DFT results

| formula | symmetry | case | theory | remark | result |
|---|---|---|---|---|---|
| platinum dialuminide | Fm-3m | substitutional Bi impurity at the Al site | r2SCAN | not checked against measurements | heat of solution of bismuth (references: bulk Bi and bulk Al) 2.00 eV |
| NbC | Fm-3m | Ir on Nb's site | RPBE on r2SCAN geometries | not checked against measurements; the ideal crystal is unstable in this method | heat of solution of iridium (references: bulk Ir and bulk Nb) 4.00 eV |
| rhenium | P6_3/mmc | substitutional Li | RPBE on r2SCAN geometries | not checked against measurements | E_sol(Li) vs. bulk Li 1.46 eV |
| an extra Mo atom in amorphous ZrO2 | - | charge +5, Fermi level at mid-gap, mean over cells' lowest sites | PBEsol on r2SCAN geometries | not checked against measurements; a learned potential made the glass | solution energy with bulk molybdenum as the reference state -0.21 eV; insertion energy relative to an isolated Mo atom -7.33 eV |
| MoN | Pnma | O trapped at a vacancy of N, O next to 6 Mo and 3 N, including the vacancy's formation, O taken from O2 gas, removed N referred to the pure element | r2SCAN | not checked against measurements; the defect's cell may have distorted, which slightly raises its energy | dissolution energy neglecting zero-point vibrations -1.45 eV; heat of solution with zero-point correction -1.43 eV |
| tungsten monocarbide | P-6m2 | substitutional Au impurity at the W site | PBEsol on r2SCAN geometries | not checked against measurements | heat of solution of gold (references: bulk Au and bulk W) 5.42 eV |
| extra Mn atom in porous organosilicate glass (SiCOH) with two methyl groups to three Si | - | q = 0, average of the lowest-energy sites of the cells | r2SCAN+rVV10 on r2SCAN geometries | not checked against measurements; the glass is a bond-switching model | solution energy with bulk manganese as the reference state 2.28 eV; insertion energy relative to an isolated Mn atom -1.17 eV |
| GeS2 (amorphous) | - | one N2 molecule, site of lowest insertion energy in one supercell, nearest atom of the unperturbed glass 3.79 Å from its center, tightest contact N–S 3.41 Å | PBE0-D3(BJ) on r2SCAN+rVV10 geometries | not checked against measurements; a learned potential made the glass | incorporation energy relative to the isolated gas species (negative if bound) -0.27 eV |
| interstitial La in amorphous Ni60Nb40 | - | initial guess: largest voids, structure relaxed, mean across sites | PBEsol on r2SCAN geometries | not checked against measurements; a learned potential made the glass | solution energy with bulk lanthanum as the reference state 1.79 eV |
| IrAl | Pm-3m | substitutional Ti impurity at the Ir site | optB86b-vdW on r2SCAN geometries | not checked against measurements | heat of solution of titanium (references: bulk Ti and bulk Ir) 1.41 eV |
| purple gold | Fm-3m | S interstitial, most stable, S-for-Au kick-out, S surrounded by 4 Al, host Au relaxed off lattice sites, reservoir S2(g) | PBEsol on rescaled r2SCAN geometries | not checked against measurements; the lowest interstitial has a host atom off its site, which may take a high barrier to reach; in the undisturbed crystal it would dissolve less, bind to vacancies more strongly and perhaps move faster | dissolution energy neglecting zero-point vibrations 0.86 eV; ΔE_sol (with r2SCAN ZPE correction) 0.88 eV |
| W | Pm-3n | Pd on W's site, the lowest of the inequivalent sites | RPBE on r2SCAN geometries | not checked against measurements | E_sol(Pd) vs. bulk Pd 0.58 eV |
| OsAl | Pm-3m | one I atom captured by the Al monovacancy, I adjacent to 8 Os and 6 Al, including the cost of creating the Al vacancy, relative to gas-phase I2 and pure aluminum | PBEsol on rescaled r2SCAN geometries | not checked against measurements | dissolution energy neglecting zero-point vibrations 4.07 eV; ΔE_sol (with r2SCAN ZPE correction) 4.10 eV |
| interstitial Sb in amorphous Si3N4 | - | q = +3, EF = Eg/2 above the VBM, average of the lowest-energy sites of all cells | PBEsol on r2SCAN geometries | not checked against measurements; a learned potential made the glass; the guest binds to a flaw of the glass in some cells | insertion energy relative to an isolated Sb atom 1.10 eV |
| nickel disilicide | Fm-3m | substitutional Hf impurity at the Ni site | r2SCAN | not checked against measurements | heat of solution of hafnium (references: bulk Hf and bulk Ni) 3.48 eV |
| ZrC | Fm-3m | K on Zr's site, rich limits set by the pure elements or spontaneous vacancies, ignoring other compounds | RPBE on r2SCAN geometries | not checked against measurements | heat of solution of bulk potassium at the Zr-rich limit 8.55 eV; heat of solution of bulk potassium at the C-rich limit 7.68 eV |
| tantalum disilicide | P6_222 | P interstitial, ground-state configuration, P adjacent to 4 Si and 4 Ta, for PH3 reacting to give dissolved P and free H2 | r2SCAN+rVV10 on rescaled r2SCAN geometries | not checked against measurements | dissolution energy neglecting zero-point vibrations 3.97 eV; ΔE_sol (with r2SCAN ZPE correction) 3.80 eV |
| rhodium monosilicide | Pnma | one Br atom captured by the Rh monovacancy, Br adjacent to 6 Si and 1 Rh, including the cost of creating the Rh vacancy, relative to gas-phase Br2 and pure rhodium | PBEsol on rescaled r2SCAN geometries | not checked against measurements | dissolution energy neglecting zero-point vibrations 4.79 eV; ΔE_sol (with r2SCAN ZPE correction) 4.82 eV |
| Ta4N5 | I4/m | substitutional Ge impurity at the N site, lowest-energy inequivalent site, rich limits bounded by the elemental phases or spontaneous vacancy formation, competing compounds not considered | PBEsol on r2SCAN geometries | not checked against measurements | heat of solution of bulk germanium at the Ta-rich limit 3.16 eV; heat of solution of bulk germanium at the N-rich limit 5.42 eV |
| an extra La atom in borosilicate glass with four B to 15 Si | - | charge 0, mean over cells' lowest sites | r2SCAN+rVV10 on r2SCAN geometries | not checked against measurements; the glass is a bond-switching model | solution energy with bulk lanthanum as the reference state 0.02 eV; insertion energy relative to an isolated La atom -4.19 eV |
| zirconium boride | P6/mmm | substitutional Sb impurity at the Zr site, chemical-potential range limited by precipitation of the pure elements or by vacancies forming spontaneously, without other compounds as competing phases | r2SCAN | not checked against measurements; may not be converged with the cell's size | heat of solution of bulk antimony at the Zr-rich limit 7.83 eV; heat of solution of bulk antimony at the B-rich limit 4.63 eV |
| ScAl | Pm-3m | Ga on Sc's site, rich limits set by the pure elements or spontaneous vacancies, ignoring other compounds | PBEsol on r2SCAN geometries | not checked against measurements | heat of solution of bulk gallium at the Sc-rich limit 1.05 eV; heat of solution of bulk gallium at the Al-rich limit 0.11 eV |
| Ta2O5 (amorphous) | - | one Kr atom, site of lowest insertion energy in one supercell, nearest atom of the unperturbed glass 2.49 Å from its center, tightest contact Kr–O 2.79 Å | r2SCAN+rVV10 | not checked against measurements; a learned potential made the glass | incorporation energy relative to the isolated gas species (negative if bound) 0.52 eV; vibrational zero-point contribution to the solution energy E_sol 0.02 eV |
| titanium diboride | P6/mmm | substitutional Fe impurity at the B site | optB86b-vdW on r2SCAN geometries | not checked against measurements; may not be converged with the cell's size | heat of solution of iron (references: bulk Fe and bulk B) 4.77 eV |